Simulation summary

WCl<sub>6</sub> on the bare RuAl(110) surface (intact molecule, surface coverage 1.00 nm^-2) was studied in r2SCAN+rVV10 (remark: this method missed its lab check; at best metastable, as a reacted form is lower in r2SCAN+rVV10), where its electronic adsorption energy ΔE<sub>ads</sub>, exothermic negative equals -2.99 eV.

Within HISS, interstitial hydrogen in amorphous gallium zinc oxide (Ga:Zn = 1:5) (remark: a learned potential made the glass; not checked against measurements; a larger cell would probably lower r2SCAN's barrier at most sites) is found to have a σ over sites of the lowest single-hop barrier for metal-bonded H to hydroxyl, charge -1 of 0.24 eV.

Within rev-vdW-DF2, the band of the antisymmetric stretch of H bonded to Ge and Si (one mode per cell) at the reacting site after the step GeH3* → GeH* + H2(g) (at two bonded surface atoms (Si-GeH3 and Si-H)) on otherwise H-covered Si(110) (1.3 nm² cell) (remark: not checked against measurements; the product may have lower forms) is found to have an out-of-plane IR intensity per cell of 38 km/mol.

Within DFT (r2SCAN), an O vacancy with added H near the interface of amorphous HfO2 on amorphous InGa3Zn2O8 (0.7 Å into the amorphous InGa3Zn2O8 from interface 2) (remark: one site in one model; the passivant doesn't stay bonded at the defect; its depth differs with its charge; this method missed its lab check) is found to have a r(O-H) at charge +3 of 0.966 Å, a harmonic O-H stretch frequency at charge +3 of 3708 cm-1, a fundamental O-H stretch frequency (anharmonic), charge state +3 of 3507 cm-1, a harmonic O–D stretching frequency, charge state +3 of 2700 cm-1 and an anharmonic O-D stretching frequency, charge state +3 of 2593 cm-1.

The reaction O-H* + Ru(PhEt)(Et-chd) → O-Ru(PhEt)(Et-chd·H)* (Ru(PhEt)(Et-chd) = (1-ethyl-1,4-cyclohexadiene)(ethylbenzene)ruthenium) at a full inhibitor layer of acetic acid (bound by AcOH + OH* → C2H3O2* + H2O; 3.4 per nm²) on a-SiO<sub>2</sub> with a surface OH coverage of 4.1 per nm² (10 Pa gas pressure, 1.45 nm² cell) was studied in transition-state theory on rev-vdW-DF2//r2SCAN+rVV10 (remark: not checked against measurements; a spectator ligand has slipped on or left its metal; an unconfirmed saddle; one patch of a glass that a learned potential made; the slab has a lower form; with estimated vibrations), where its lg(k/s⁻¹) for the reaction starting from the adsorbed state, 250 °C equals -14.3.

Within HISS, Pt on Ga's site in InGaZnO4 (P2/m) (with its cations ordered, net spin 0 μB at charge +1 and 1 μB at charge 0) (remark: a lower electronic state was found; such barriers missed their lab check, and real ones can be far lower) is found to have a height of the crossing point above the initial-state minimum in the configuration coordinate diagram, electron capture at q = +1 of 0.26 eV, a Marcus barrier for conduction-band electron capture by the +1 charge state of 0.24 eV, a height of the crossing point above the initial-state minimum in the configuration coordinate diagram, hole capture at q = 0 of 0.05 eV and a Marcus hole-capture barrier, q = 0 of 0.04 eV.

Within HISS, the B–vacancy complex (B<sub>Si</sub>–V<sub>Si</sub>) in 4H-carborundum (both defect sites at hexagonal (h) Si positions, net magnetization 3 μB in charge state -2 and 2 μB in charge state -3, with charge state -3 in a metastable structure) (remark: the spin is unsure; the pair isn't bound at some charges; this method missed its lab check) is found to have an E(2−/3−) - E<sub>VBM</sub> of 3.07 eV and an E<sub>CBM</sub> - E(2−/3−) of 0.61 eV.

W at the Zr position in monoclinic zirconium oxide (P2<sub>1</sub>/c) (N↑ − N↓ equivalent to 0 μB at q = +2 and 1 μB at q = +1) was studied in DD-r2SCAN, where its configuration-coordinate difference ΔQ between the q = +2 and q = +1 equilibrium geometries equals 1.42 amu^½ Å and its maximum atomic displacement between charge states +2 and +1 equals 0.13 Å.